Calculated properties

formula  space group  functional  result
S1 Se2 Ti1  P21/m  HSE06+D3  density 4.821 g/cm³; mean distance to the nearest neighbour 2.346 Å; lattice constant a 5.131 Å; lattice constant b 3.491 Å; lattice constant c 9.239 Å; β of the conventional cell 98.10 °
Ge1 O6 Ti2  C222  GGA-PBEsol  density 2.594 g/cm³; mean distance to the nearest neighbour 1.770 Å; lattice constant a 5.659 Å; lattice constant b 9.686 Å; lattice constant c 6.174 Å; mean distance from Ti to its 4 nearest neighbours 1.804 Å